First-principles data

Within HSE06 on r2SCAN+rVV10 geometries, a free-standing (100) slab of polar orthorhombic (Pca21) HfO₂ with 6 cation layers (c as the polar axis, biaxial strain of +3%, no adsorbates) (remark: not checked against measurements; it may have no barrier to the lower form; only metastable; the k-mesh can miss a band edge) is found to have an electron affinity E_vac − E_C (bulk E_C, avg. of both faces) of 2.63 eV. an unsupported 2-cation-layer ZrO₂ (001) slab cleaved from the tetragonal P42/nmc phase (orientation given in the axes of a 3.6 × 3.6 × 5.2 Å cell, both faces clean) was studied in r2SCAN+rVV10 (remark: not checked against measurements; the k-mesh can miss a band edge), where its electron affinity E_vac − E_C (bulk E_C, avg. of both faces) equals 2.88 eV.